Simulation summary

[r²SCAN+rVV10] stepped Si(001)-2x1:H surface, SB steps, no rebonding at the edge, reaction BH3(g) + H* → BH2* + H2(g) (exchange with a surface group; the two bonds swap partners) at a surface Si atom at a step's edge, slab model with a 4.73 nm² lateral cell (remark: the saddle covers only a later part of the step): R(B-Si) in the transition-state geometry, new bond = 1.98 Å, transition-state interatomic distance of the H–H bond made in the reaction = 0.75 Å, d(B–H) at the TS (bond cleaved) = 2.18 Å, d(Si–H) at the TS (bond cleaved) = 3.32 Å, minimum possible magnitude of the imaginary frequency at the saddle point = 263 cm⁻¹
[r²SCAN+rVV10] clean Si(001)-2x1, one subsurface P just under the site, reaction BH3(g) → BH2* + H* (dissociative adsorption) at the two atoms of one dimer (bare Si and bare Si), slab model with a 2.36 nm² lateral cell (remark: the saddle covers only a later part of the step): R(B-Si) in the transition-state geometry, new bond = 1.99 Å, R(H-Si) in the transition-state geometry, new bond = 1.53 Å, d(B–H) at the TS (bond cleaved) = 1.83 Å, minimum possible magnitude of the imaginary frequency at the saddle point = 309 cm⁻¹